1. AlN₃Y₂ [Immm]: PET-OMat-S (machine-learned potential) cell volume per atom 12.9 Å³/atom